r2SCAN+rVV10 gives FeOCl [Pca2_1, #29] a density of 2.99 g/cm³, an E_compound − E_competing phases of 80 meV/atom and an E_coh per atom of 4.42 eV/atom. In the lab, FeOCl (Pmmn) shows a density of 3.606 g/cm³ (single crystal, X-ray density).